{"formula": "amorphous In-Ga-Zn-O (In:Ga:Zn = 2:3:1)", "case": "Zn atom (bonded to 4 O at 1.97 to 2.05 Å), melt-quench model no. 2, without defects", "xc": "LAK on r²SCAN geometries", "remark": "such values missed their lab check; a learned potential made the glass", "quadrupole coupling C_Q of ⁶⁷Zn [MHz]": -8.6}
{"formula": "InGaZnO4 with an amorphous structure", "case": "Zn atom (bonded to 4 O; 3.91 Å from the defect) at an O vacancy (charge +2; the missing O was bonded to 2 Ga and 1 Zn; nearest metals Zn at 1.8 Å, Ga at 2.2 Å, Ga at 2.3 Å, Zn at 2.9 Å and Zn at 3.4 Å)", "xc": "DFT (r2SCAN)", "remark": "such values missed their lab check; a learned potential made the glass", "quadrupole coupling C_Q of ⁶⁷Zn [MHz]": 21.0, "field-gradient asymmetry η": 0.19}
{"formula": "amorphous In-Ga-Zn-O (In:Ga:Zn = 5:1:3)", "case": "Zn atom (bonded to 4 O; 2.31 Å from the defect) at an O vacancy holding two H (charge +2; as one H on metal and a hydroxyl; the missing O was bonded to 2 In and 1 Zn; nearest metals In at 2.0 Å, In at 2.1 Å, Zn at 2.3 Å, In at 3.2 Å and Zn at 3.3 Å)", "xc": "LAK on r²SCAN geometries", "remark": "such values missed their lab check; a learned potential made the glass", "quadrupole coupling C_Q of ⁶⁷Zn [MHz]": 20.9}
{"formula": "amorphous Ga-Zn oxide (Ga:Zn = 1:1)", "case": "Zn atom (bonded to 4 O; 3.12 Å from the defect) at an O vacancy holding two H (charge 0; as two H on metals; the missing O was bonded to 2 Ga and 1 Zn; nearest metals Ga at 1.8 Å, Zn at 1.9 Å, Ga at 2.2 Å, Zn at 3.2 Å and Ga at 3.2 Å)", "xc": "HSE06 on r²SCAN geometries", "remark": "such values missed their lab check; a learned potential made the glass; the sign means little, as η is near 1", "quadrupole coupling C_Q of ⁶⁷Zn [MHz]": -23.1}
{"formula": "amorphous In-Zn mixed oxide with a molar In-to-Zn ratio of 1:3", "case": "Zn atom (neighbours O at 2.01, 2.13, 2.15, 2.26 and 2.34 Å; H at 1.71 Å; nearest metal Zn at 2.82 Å; 1.71 Å from the defect) at interstitial H (charge -1; as H on metal; nearest metals Zn at 1.7 Å, Zn at 1.7 Å, In at 2.6 Å, Zn at 2.8 Å and Zn at 3.0 Å)", "xc": "DFT (r2SCAN)", "remark": "such values missed their lab check; a learned potential made the glass; usually not the lowest form at this charge; includes a lasting rearrangement of the glass", "quadrupole coupling C_Q of ⁶⁷Zn [MHz]": 14.2, "field-gradient asymmetry η": 0.56}
{"formula": "amorphous In-Ga-Zn-O (In:Ga:Zn = 4:2:3)", "case": "Zn atom (bonded to 5 O; 3.16 Å from the defect) at interstitial H (charge -1; as H on metal; nearest metals In at 1.8 Å, In at 2.1 Å, Zn at 2.5 Å, Ga at 2.5 Å and Zn at 3.2 Å)", "xc": "DFT (r2SCAN)", "remark": "such values missed their lab check; a learned potential made the glass; usually not the lowest form at this charge", "quadrupole coupling C_Q of ⁶⁷Zn [MHz]": -13.9, "field-gradient asymmetry η": 0.14}
{"formula": "amorphous In-Ga-Zn oxide (In:Ga:Zn = 1:2:1)", "case": "Zn atom (bonded to 4 O; 3.18 Å from the defect) at interstitial H (charge -1; as a hydroxyl; nearest metals Ga at 2.5 Å, Ga at 2.6 Å, Ga at 2.9 Å, Ga at 3.0 Å and Zn at 3.2 Å)", "xc": "HSE06 on r²SCAN geometries", "remark": "such values missed their lab check; a learned potential made the glass; metals trap two of the electrons, and in HSE06 such forms are almost never as stable as charge +1", "quadrupole coupling C_Q of ⁶⁷Zn [MHz]": -14.1}
{"formula": "amorphous In-Ga-Zn-O (In:Ga:Zn = 1:1:2)", "case": "Zn atom (bonded to 4 O at 1.88 to 2.07 Å), melt-quench model no. 3, without defects", "xc": "DFT (r2SCAN)", "remark": "such values missed their lab check; a learned potential made the glass", "quadrupole coupling C_Q of ⁶⁷Zn [MHz]": -25.9, "field-gradient asymmetry η": 0.34}